First-principles data

crystal  symmetry  case  functional  remark  result
one Zr atom on free-standing monolayer 1H-MoS2 with two S vacancies, one in each face and as close as they can be  -  where it lands  r²SCAN+rVV10  this method missed its lab check  out-of-plane distance from the center plane of the sheet 1.98 angstrom
interstitial O2 in amorphous InGaZnO_x (In:Ga:Zn = 10:1:1)  -  site bordering a void, molecular O2 with S = 1 for q = 0, O–In bond length 2.64 Å, other O without metal bonds  HSE06 (relaxed in HSE06)  a learned potential made the glass; not checked against measurements, and a related check on crystals missed; one site in one model  transition level ε(0/1−) measured down from the CBM 0.50 eV
Si2CN4 (silicon carbodiimide nitride)  Aea2  Al interstitial (Al(i))  HSE06 hybrid DFT  a lower state may be missing; the host's gap may be too narrow; this method missed its lab check  transition level ε(3+/1+) measured from the VBM 2.05 eV; transition level ε(3+/1+) measured down from the CBM 3.76 eV; transition level ε(1+/0) measured from the VBM 2.69 eV; transition level ε(1+/0) measured down from the CBM 3.12 eV; transition level ε(0/1−) measured from the VBM 3.22 eV; transition level ε(0/1−) measured down from the CBM 2.59 eV
zinc-blende Si0.5Ge0.5  -  Hg substitutional on Si (Hg(Si)), atomically ordered alloy, net magnetization 2 μB/cell (q = 0), 1 μB/cell (q = -1)  DD-r²SCAN + one-dimensional multiphonon theory with HSE06 coupling  the spin is unsure; from an extrapolated curve; other routes probably dominate; such values missed their lab check badly, and real capture can be far faster  hole capture cross section by direct multiphonon emission at 300 K for the defect in charge state -1 2.7e-18 cm²
rearranged model of F-containing a-Al2O3 with O replaced at an areal density of 0.9 nm⁻² by 2 F per O  -  1.11 nm² slab cell  HSE06//r²SCAN+rVV10  one patch of a glass that a learned potential made  shift of the vacuum level from the unmodified surface, relative to the potential deep in the slab -0.02 eV
Br-atom loss on electron ionization of gaseous CHBr3 (products: CHBr2⁺ + Br + 2 e⁻)  -  -  PBE0-D3(BJ)//ωB97X-D3(BJ)  -  thermochemical onset at 0 K 10.60 eV
amorphous InGaZnO4 with 6.9 OH groups/nm²  -  surface Ga atom (bonded to 3 O, and to Cl of the adsorbate; 1.1 Å below the adsorbate-free surface's top heavy atom) beside reacted SiH2Cl2 (split into ClH2Si (on O) and Cl (on Ga)), surface concentration Γ = 0.86 nm⁻²  HSE06 ΔSCF on r²SCAN+rVV10 geometries  its lab check passed, but had no case like this; one small patch, and a learned potential made the glass; the surface is metastable, as it has a lower form; its calibration, in a metal, may not carry over; other products may be lower  Ga 2p3/2 core-level binding energy (CLBE, from the surface's pre-adsorption vacuum level, aligned to one measured peak) 1122.55 eV
unsupported 2-cation-layer (001) slab cleaved from ferroelectric o-Hf0.5Zr0.5O2 (Pca21)  -  adsorbed OH⁻/H⁺ pairs at 1 per 26 Å² (anion on the positive face, cation on the negative), alternately stacked Hf and Zr planes, polar direction parallel to c  r²SCAN+rVV10  not checked against measurements; it may have no barrier to the lower form; only metastable  average bond length of OH coordinated to 2 cations on the negatively polarized surface 2.20 angstrom; mean Bader charge of μ_2-OH on the face at the negative end of the polarization -0.68 e
quartz (silica)  P3_221  H-H pair (H(i)–H(i)), charge -1, spin 1/2, about C2 symmetry, nucleus: Si with 4 O at 1.58 to 1.63 Å, 2.71 Å from the atom with the most spin, mean of 2 alike  DD-PBE0 on HSE06 geometries  this charge is never the stable one  net unpaired spin inside the atomic Voronoi polyhedron 0.002 electrons
unmodified silver (111)  -  ordered monolayer of the thiol C8H18S (R-SH → RS* + ½ H2, R = octyl), 5.56 molecules/nm², 2 per cell  optB88-vdW on rev-vdW-DF2 geometries  not checked against measurements; noisy by about 0.05 eV  substrate workfunction (WF) before SAM deposition 4.79 eV
bare Mo(110) slab  -  Mo(CO)6 adsorbed on a full inhibitor layer of pyrrole (bound by pyrrole → C4H4N* + ½ H2; 4.6 per nm²), less one molecule per cell,, at a gas pressure of 10 Pa, in a 1.54 nm² simulation cell  transition-state theory on rev-vdW-DF2//r²SCAN+rVV10  not checked against measurements; with estimated vibrations  log10 θ_eq of the intact molecule at 250 °C, neglecting reactions -12.1
Ti(NMe2)4 adsorbed on bare NiAl(110)  -  adsorbed without dissociation, 1.08/nm²  r²SCAN+rVV10  -  E_def(surface) 0.49 eV; deformation energy of the adsorbate 2.86 eV; adsorbate-slab interaction energy, excluding deformation energies -5.02 eV; adsorption energy contribution from nonlocal vdW correlation -1.03 eV
MoO2(NH2)Br* decomposition to MoO2(NH)Br* + H* over Mo/N-terminated β-Mo2N(001)  -  -  harmonic transition-state theory on optB88-vdW//rev-vdW-DF2  the same calculation in rev-vdW-DF2 missed its lab check on barriers  lg(k_fwd/s⁻¹) at 200 °C -1.4; lg(k_fwd/s⁻¹) at 300 °C 1.2; lg(k_fwd/s⁻¹) at 400 °C 3.0
transition structure for the gas-phase addition of H2O to the NHSiH2NHSiH2 ring to form NH2SiH2NHSiH2OH  -  singlet path; second reactant: a molecular model of a silazane ring of two Si; surface modeled: silicon nitride  ωB97X-D3(BJ)  -  breaking H–O bond length 1.06 angstrom; MBO(H–O) for the breaking bond 0.72; breaking Si–N bond length 1.95 angstrom; MBO(Si–N) for the breaking bond 0.73; d(H–N) of the forming bond 1.54 angstrom; Mayer bond order (MBO) of the H–N bond being formed 0.24
Ru vacancy on CsCl-structured RuAl(100) with Al termination  -  bulk-truncated surface, most stable termination  RPBE + transition-state theory with r²SCAN vibrations  the same calculation in r2SCAN missed its lab check on pure metals' adatoms; uses lower magnetic states in which it wasn't relaxed  log10 of the defect diffusivity in cm²/s at 300 °C -22.3; log10(δD_s / cm³ s⁻¹) at 100 °C, stoichiometric crystal -58.1; log10(δD_s / cm³ s⁻¹) at 300 °C, stoichiometric crystal -40.7; log10(δD_s / cm³ s⁻¹) at 400 °C, stoichiometric crystal -35.8
SrPdIn2  Cmcm  r²SCAN geometry, a < c < b setting  r2SCAN meta-GGA  -  ρ₀λ product along a (constant mean free path approximation) 20.2 ×10⁻¹⁶ Ω m²; b-axis ρ₀λ figure of merit in the constant-mean-free-path approximation 22.7 ×10⁻¹⁶ Ω m²; ρ₀λ product along c (constant mean free path approximation) 14.5 ×10⁻¹⁶ Ω m²; resistivity × mean free path (constant MFP, based on direction-averaged conductivity) 18.4 ×10⁻¹⁶ Ω m²
TiN(111) covered by 2/3 ML O + 1/3 ML OH, both on the N sites that continue the bulk lattice  -  surface Ti atom (bonded to 3 O, and to 3 O of the adsorbate; 0.9 Å above the adsorbate-free surface's top heavy atom) beside intact adsorbed O3, surface concentration Γ = 1.08 nm⁻²  r²SCAN ΔSCF on r²SCAN+rVV10 geometries  its lab check passed, but had no case like this; an idealized termination; its calibration, in a metal, may not carry over; at best metastable, as a reacted form is lower; a bond of the surface opens  Ti 2p3/2 XPS peak position on a Fermi-referenced binding-energy scale calibrated with one measured line 456.18 eV
gaseous YCl3(CO)  -  name: carbonyltrichloroyttrium  ωB97M-V//ωB97X-D3(BJ)  not checked against measurements  vertical IP 11.33 eV; adiabatic ionisation potential (AIP) 10.39 eV; vertical electron affinity (VEA) 0.82 eV; adiabatic electron affinity (AEA) 1.81 eV; anion vertical electron detachment energy (VEDE) 2.61 eV
amorphous In-Ga-Zn oxide (In:Ga:Zn = 3:1:2)  -  O atom (of those within 4 Å) whose 1s level changes most at an O vacancy (charge +2)  r²SCAN with half a core hole  such values missed their lab check; a learned potential made the glass; some sites include a lasting rearrangement of the glass  photon energy at which the O K-edge absorption cross-section rises to 0.25 Mb (mean of 16 sites, 1 eV broadening, calibrated on the experimental ZnO peak) 531.51 eV; lower end of the range of oxygen K-edge onsets across 16 sites (defined at 0.25 Mb, 1 eV spectral broadening, energy axis calibrated with the measured ZnO peak) 530.35 eV; max E_onset of the O K edge (16 sites, σ_abs = 0.25 Mb, broadening 1 eV, aligned to exp. ZnO peak) 532.66 eV; O K-edge onset std. dev. (1σ, 16 sites) 0.61 eV; centroid of the O K-edge X-ray absorption spectrum between 528 and 548 eV, broadened by 1 eV, aligned to the experimental peak of ZnO and averaged over 16 sites 538.58 eV; centroid energy E_c of the O K-edge X-ray absorption spectrum (integration window 528–548 eV, 1 eV broadening, measured ZnO peak as energy calibrant, smallest value for 16 sites) 537.87 eV
a-In–Ga–Zn–O with cation ratio In:Ga:Zn = 4:2:3  -  O atom (bonded to 1 Ga and 2 Zn; 3.68 Å from the defect) at an O vacancy (charge +2; the missing O was bonded to 2 In, 1 Ga and 1 Zn; nearest metals Ga at 2.1 Å, In at 2.4 Å, In at 2.5 Å, Zn at 2.7 Å and In at 3.0 Å)  LAK on r²SCAN geometries  such values missed their lab check; a learned potential made the glass  ¹⁷O QCC (C_Q) 4.55 MHz
tetragonal (P42/nmc) phase of HfO2 doped with Co on 3.12% of cation sites, with 1.56% of the O sites vacant for charge compensation  -  stress-free, Hf31CoO63 SQS supercell, one configuration  r²SCAN+rVV10  not checked against measurements; the cell is held, and may deform if free  ε_∞ (mean) 4.74
a free-standing (011) film of 8 cation layers cut from polar orthorhombic (Pca21) HfO2  -  polar axis c, with 3 HCl taken up on each face per 37 Å² cell  r²SCAN on r²SCAN+rVV10 geometries  not checked against measurements; includes the effect of the field from its faces' net charge; it may have no barrier to the lower form; rough, as the bare film leaves this phase; only metastable  integral adsorption energy per HCl, starting from the uncovered film (negative for exothermic uptake) -1.102 eV
a-Si:H (10% H, H12Si108 cell)  -  one NH3 molecule, at one cell's bottleneck, in a ring of 12 Si atoms, centred 2.25 Å from the nearest atom of the undisturbed glass, closest contact H to H 1.79 Å, at the transition state  r²SCAN+rVV10  a learned potential made the glass; bonds of the glass change; for the intact gas, which may also react with the glass; another electronic state may be lower; a lower path may be missing  Bader charge q_mol of the molecule -0.03 e; bond length (maximum over the molecule's bonds) 1.024 angstrom; maximum host-atom displacement 4.37 angstrom; distortion energy of the glass matrix 1.74 eV; strain energy still stored in the matrix after removal of the gas species 0.79 eV
4H-silicon carbide  -  Fe substitutional on Si (Fe(Si)), 4H polytype, charge 0, spin 2, on the hexagonal site of Si, about Cs symmetry, nucleus: Si with 4 C at 1.86 to 1.89 Å, 3.09 Å from the atom with the most spin, the lower in isotropic coupling's size of 2 such  r²SCAN on HSE06 geometries  the isotropic part lacks core polarization  ²⁹Si isotropic hyperfine coupling constant -4.12 MHz; ²⁹Si dipolar hyperfine coupling T (A∥ = a_iso + 2T) -0.93 MHz
otherwise H-terminated Si(110)  -  band of the bend of SiH bonded to three Si (6 modes per cell) at the reacting site before the step SiHCl3(g) → SiCl3* + H* (at two bonded surface atoms (bare Si and bare Si)), 1.3 nm² per periodic cell  DFT (PBEsol)  not checked against measurements  IR intensity per cell with the field normal to the surface 2.3 km/mol
amorphous InGaO_x (In/Ga = 1/1)  -  O atom (of a hydroxyl; neighbours Ga at 1.93 Å (which has 5 O), In at 2.12 Å (5 O); H at 0.993 Å; 0.99 Å from the defect) at interstitial H (charge +1; as a hydroxyl; nearest metals Ga at 2.4 Å, In at 2.6 Å, In at 2.6 Å, In at 2.9 Å and In at 3.2 Å)  r2SCAN meta-GGA  such values missed their lab check; a learned potential made the glass  ¹⁷O QCC (C_Q) 6.34 MHz; asymmetry parameter η of the electric field gradient tensor 0.51
amorphous InZnO_x (In/Zn = 1/3)  -  Zn atom (bonded to 4 O; 3.80 Å from the defect) at interstitial H (charge +1; as a hydroxyl; nearest metals Zn at 2.1 Å, Zn at 2.4 Å, In at 2.6 Å, In at 2.7 Å and Zn at 2.7 Å)  HSE06 on r²SCAN geometries  such values missed their lab check; a learned potential made the glass; includes a lasting rearrangement of the glass; the sign means little, as η is near 1  nuclear quadrupole coupling constant C_Q of ⁶⁷Zn -17.5 MHz
Cl-atom loss on electron ionization of gaseous CF2Cl (products: CF2⁺ + Cl + 2 e⁻)  -  -  ωB97M-V//ωB97X-D3(BJ)  not checked against measurements  thermochemical onset at 0 K 13.41 eV
Ti-doped monoclinic ZrO2 (P21/c) with 6.25% of cation sites substituted  -  film constrained in plane to the (001) net of the polar phase, biaxially strained by -2%, own lowest-energy orientation, alloy modeled by one Zr30Ti2O64 SQS  DFT (PBEsol)  not checked against measurements  orientationally averaged static dielectric constant, clamped cell 20.8; ε_⊥ at constant strain (long axis ∥ film normal, twofold axis in the film plane) 17.1; ε_∞ (mean) 5.47; minimum principal value of the static relative permittivity tensor at fixed strain 16.8; intermediate principal value of the clamped static dielectric tensor 22.1; highest principal static relative permittivity at constant strain 23.4
unsupported 8-cation-layer ZrO2 (011) slab cleaved from the monoclinic P21/c phase  -  relaxed in-plane lattice parameters, as-cut surface areas, clean surfaces  r²SCAN on r²SCAN+rVV10 geometries  not checked against measurements  γ_surf (mean of both faces) 1.57 J/m^2; relative energy with the bulk monoclinic (P21/c) phase set to zero 464.6 meV per cation; abs. face-to-face vacuum-level offset 0.00 eV
MoP (molybdenum phosphide)  P-6m2  unsupported Ø 0.92 nm nanowire with [10-10] axial orientation, made, 26 atoms/cell, cell formula Mo13P13  r2SCAN meta-GGA  magnetic here, unlike the bulk, perhaps spuriously; functionals differ widely on its moments  maximum magnetic moment per atomic site 0.96 μ_B; lowest signed atom-resolved magnetic moment (positive along the largest moment) -0.96 μ_B; net total of the atom-resolved magnetic moments (26-atom cell) 0.00 μ_B
surface step C2H2* + O* → CHC* + OH* on the (111) face of nickel  -  -  harmonic transition-state theory on r²SCAN+rVV10//rev-vdW-DF2  the same calculation in rev-vdW-DF2 missed its lab check on barriers  log₁₀(k_1/s⁻¹), forward step, per site with θ = 1 for each adsorbed reactant, T = 200 °C -1.0; log₁₀(k_1/s⁻¹), forward step, per site with θ = 1 for each adsorbed reactant, T = 300 °C 1.5; log₁₀(k_1/s⁻¹), forward step, per site with θ = 1 for each adsorbed reactant, T = 400 °C 3.3; common logarithm of the rate constant of the back reaction in s⁻¹ per site, at 300 °C and unit coverages 3.9